Crystal  Space group  Case  Method  Remark  Result
Rh₃Ni₇  No. 12  biaxially strained by -2% in the (100) plane  DFT-PBEsol  -  density of states within about 0.2 eV of the Fermi level 1.709 states/eV per atom; spin polarisation near the Fermi level -31.20 %; largest spin moment on one atom 0.583 μB; mean in-plane stress, positive in tension -9.149 GPa
PtSnMoTe₆  No. 156  -  DFT-r2SCAN  -  density of states within about 0.2 eV of the Fermi level 0.507 states/eV per atom
CoCuAl  I4mm  +0.75% uniaxial strain along [100]  LAK  -  density of states within about 0.2 eV of the Fermi level 0.435 states/eV per atom; mean Fermi velocity 4.381 10⁵ m/s
AsS (arsenic(II) sulfide)  No. 225  pressurized to 4.5 GPa  TASK  -  density of states within about 0.2 eV of the Fermi level 0.491 states/eV per atom; mean Fermi velocity 13.42 10⁵ m/s
Sn3Pb  I-42d  -  rVV10  doubtful: the k-mesh, or the interpolation on it, may be too coarse  density of states within about 0.2 eV of the Fermi level 0.555 states/eV per atom
Fe3AlN4  R3m  +1.2% biaxial strain in the (0001) plane  DFT-PBEsol  -  density of states within about 0.2 eV of the Fermi level 0.678 states/eV per atom; largest spin moment on one atom 0.020 μB; energy relative to the unstrained cell 3.168 meV/atom; mean in-plane stress, positive in tension 4.971 GPa
MnRu₃  No. 59  with the lattice vectors of MnFe₃  DFT-r2SCAN  -  density of states within about 0.2 eV of the Fermi level 0.658 states/eV per atom
Rb2AuTlF6  Fm-3m  on the lattice of Rb2AgTlF6  DFT-r2SCAN  -  density of states within about 0.2 eV of the Fermi level 0.243 states/eV per atom
Sc₃Au₂Ga  No. 123  -  DFT-PBEsol  -  density of states within about 0.2 eV of the Fermi level 0.675 states/eV per atom; shear modulus (Hill average) 41.23 GPa; Young's modulus (Hill average) 109.4 GPa; elastic constant C11 138.2 GPa; elastic constant C12 86.56 GPa; elastic constant C13 90.34 GPa
Hf4InSn  Cmmm  -  DFT-HSE06  -  density of states within about 0.2 eV of the Fermi level 0.348 states/eV per atom
Ba₂WInO₆  No. 225  with the lattice vectors of Ba₂WAlO₆  rSCAN  -  density of states within about 0.2 eV of the Fermi level 0.709 states/eV per atom
Ti₄Si₂SnPb  No. 10  -  DFT (LDA)  -  density of states within about 0.2 eV of the Fermi level 0.570 states/eV per atom
ZrRuSi  No. 189  -  r²SCAN+SOC  -  density of states within about 0.2 eV of the Fermi level 0.429 states/eV per atom
Co₃Zn₂Sn  No. 164  -  DFT-HSE06  -  density of states within about 0.2 eV of the Fermi level 0.217 states/eV per atom
CaNiN  P4/mmm  +1.6% uniaxial strain along [001]  DFT-PBEsol  -  density of states within about 0.2 eV of the Fermi level 0.530 states/eV per atom; mean Fermi velocity 4.309 10⁵ m/s; energy relative to the unstrained cell 5.650 meV/atom; uniaxial stress, positive in tension 7.605 GPa
A15 wolfram  -  +1% uniaxial strain parallel to [111]  LAK  doubtful: the k-mesh, or the interpolation on it, may be too coarse  density of states within about 0.2 eV of the Fermi level 0.293 states/eV per atom
Hf2Rh4NiPd  Cmmm  -  DFT-PBEsol  -  density of states within about 0.2 eV of the Fermi level 0.953 states/eV per atom
BaIr₂B₂  No. 139  -  DFT (LDA)  -  density of states within about 0.2 eV of the Fermi level 0.241 states/eV per atom
Zr2AuIn3  R-3m  -  HSE12  -  density of states within about 0.2 eV of the Fermi level 0.341 states/eV per atom
Nb₂GeSe₂  No. 166  -  vdW-DF2  -  density of states within about 0.2 eV of the Fermi level 0.561 states/eV per atom
V6CrGe  Pm-3  +2.4% uniaxial strain along [001]  SCAN  -  density of states within about 0.2 eV of the Fermi level 0.799 states/eV per atom; energy relative to the unstrained cell 5.852 meV/atom; uniaxial stress, positive in tension 6.693 GPa
Ta2N  P-31m  +2.4% uniaxial strain along [1-100]  rev-vdW-DF2  -  density of states within about 0.2 eV of the Fermi level 0.366 states/eV per atom
LaLuMn2Al6  Fm-3m  -  mBEEF  -  density of states within about 0.2 eV of the Fermi level 0.324 states/eV per atom
MnP-type WP  Pnma  +5.4% shear strain between [001] and [100]  SCAN+rVV10  -  density of states within about 0.2 eV of the Fermi level 0.361 states/eV per atom